DFT results

Q: What does PBEsol give for Zr4RhPdP2 (Pm, No. 6)?
A: The ⟨d_NN⟩ (Rh site, 9-fold coordination) is 2.708 angstrom.